Computed values

We ran HSE06 hybrid DFT on an Al self-interstitial in chalcopyrite silver aluminum sulfide in No. 122 (remark: further charges may be stable) and found that its (+1/+3) transition level above the valence band is 1.64 eV and its (+1/+3) transition level below the conduction band is 1.51 eV.
When La3(BO3)S3 in No. 2 is calculated with r2SCAN + SOC, the undoped electrical conductivity over relaxation time along the best-conducting direction at 900 K is 3.8e-05 ×10¹⁸ per Ω m s, the second-highest principal conductivity over scattering time at 900 K without doping is 3.6e-05 ×10¹⁸ per Ω m s and the undoped σ/τ along the least conducting axis at 900 K is 8.4e-06 ×10¹⁸ per Ω m s.
When holes in CuInS2 in R3m is calculated with HSE06 + SOC, the Seebeck coefficient at 900 K and a carrier concentration of 1e+18 cm⁻³ is -27 μV K⁻¹, the Seebeck coefficient at 900 K and a carrier concentration of 1e+19 cm⁻³ is -8 μV K⁻¹, the Seebeck coefficient at 900 K and a carrier concentration of 1e+20 cm⁻³ is 148 μV K⁻¹ and the Seebeck coefficient at 900 K and a carrier concentration of 1e+21 cm⁻³ is 116 μV K⁻¹.
When Y10Ge3Si3 in No. 189 is calculated with r2SCAN meta-GGA, the number of interstitial electrons per formula unit is 0.70.
When the 193Ir Mössbauer spectrum of MnRh2IrO8 in Cmmm is calculated with r2SCAN meta-GGA, the quadrupole splitting (QS) at the Ir site is -3.22 mm/s, the EFG Vzz (Ir) is -19.4 ×10²¹ V/m² and the EFG asymmetry parameter η at the Ir site is 0.67.
When NbCrPt2 in P4/mmm is calculated with r2SCAN + SOC, the orbital magnetic moment of chromium with spins along c is 0.008 μB and the m_orb(Nb) for M ∥ a is -0.010 μB.
When Sr3AuGa3Ge2 in No. 189 is calculated with r2SCAN meta-GGA, the EFG Vzz (Au) is -5.53 ×10²¹ V/m² and the EFG asymmetry parameter η at the Au site is 0.00.
We ran r2SCAN meta-GGA on Sm6Co2Ga in No. 71 and found that its ΔE_hull is 27 meV atom⁻¹.
When MnPt6Cu in No. 225 is calculated with r2SCAN meta-GGA, the EFG Vzz (Pt) is 6.45 ×10²¹ V/m² and the EFG asymmetry parameter η at the Pt site is 0.77.
When Sc5CoPd4 in No. 123 is calculated with r2SCAN + SOC, the MAE per unit volume is -0.020 MJ/m³ and the magnetic anisotropy energy (MAE) is -0.022 meV per magnetic atom.
When Sr5Mo2N7 in No. 2 is calculated with HSE06 + SOC, the undoped electrical conductivity over relaxation time along the best-conducting direction at 900 K is 1.9e-05 ×10¹⁸ per Ω m s, the second-highest principal conductivity over scattering time at 900 K without doping is 1.7e-05 ×10¹⁸ per Ω m s and the undoped σ/τ along the least conducting axis at 900 K is 1.3e-05 ×10¹⁸ per Ω m s.
We ran r2SCAN + SOC on Mn2RhIr in No. 139 and found that its MAE per unit volume is -7.86 MJ/m³ and its magnetic anisotropy energy (MAE) is -1.3 meV per magnetic atom.
When antimony telluride (Sb2Te3) in No. 164 is calculated with HSE06 + SOC, the S_undoped(300 K) with DOS scattering is 71 μV K⁻¹ and the S_undoped(900 K) with DOS scattering is 2 μV K⁻¹.
When H at an interstitial site in Bi2MgSe4 in No. 166 is calculated with DD-RSH-CAM, the (-1/+1) transition level above the valence band is 0.93 eV and the (-1/+1) transition level below the conduction band is 0.28 eV.
We ran HSE06 hybrid DFT on SrZnIO6 in No. 149 and found that its theoretical band gap is 0.38 eV.
When SrPt2Au3 in No. 191 is calculated with r2SCAN meta-GGA, the EFG Vzz (Pt) is -12.9 ×10²¹ V/m² and the EFG asymmetry parameter η at the Pt site is 0.00.
When interstitial V in wolframite-type InVO4 in P2/c (in the growth that favours it most) is calculated with r2SCAN with HSE06 band edges (remark: further charges may be stable), the defect formation energy with EF halfway between the VBM and CBM is -2.04 eV.
When interstitial Ge in orthorhombic MgGeN2 in Pna21 is calculated with HSE06 hybrid DFT (remark: further charges may be stable), the (+2/+4) transition level above the valence band is 2.02 eV and the (+2/+4) transition level below the conduction band is 2.12 eV.
When CuMgO2 in I41/amd is calculated with r2SCAN meta-GGA, the square root of the c-axis mean-square displacement (MSD) of Cu at 298 K is 0.093 Å, the root-mean-square displacement of copper perpendicular to the c axis at 298 K is 0.060 Å, the square root of the c-axis mean-square displacement (MSD) of Mg at 298 K is 0.085 Å, the root-mean-square displacement of magnesium perpendicular to the c axis at 298 K is 0.060 Å and the square root of the c-axis mean-square displacement (MSD) of O at 298 K is 0.091 Å.
When electron carriers in WNiP2 in No. 194 is calculated with r2SCAN + SOC (remark: The undoped crystal's own electrons and holes change the coefficient by 10 μV/K or more up to 10²¹ per cm³ at 300 K, up to 10²¹ at 600 K and up to 10²¹ at 900 K, and the second set's often at heavier doping and lower temperature too. Those values hang on the overlap, and on giving electrons and holes the same relaxation time. r2SCAN can close a real gap. HSE06 gives these bands no gap), the Seebeck coefficient at 300 K and a carrier concentration of 1e+20 cm⁻³ is -2 μV K⁻¹ and the Seebeck coefficient at 300 K and a carrier concentration of 1e+21 cm⁻³ is -1 μV K⁻¹.
We ran r2SCAN meta-GGA on Sr2Cu4SnSb3 in P-4m2 and found that its stiffness coefficient c44 is 16.2 GPa.
When MgZrCo in No. 63 is calculated with r2SCAN + SOC, the μ_orb of Zr (spins ∥ b) is -0.010 μB and the μ_orb of Co (spins ∥ b) is 0.040 μB.
We ran r2SCAN+U on MgFe4P12O36 in P1 and found that its stiffness coefficient c46 is 0.3 GPa.
When K2Hg2NiBr8 in No. 12 is calculated with HSE06 hybrid DFT, the highest Ni on-site moment magnitude within atom-centered spheres is 1.66 μB.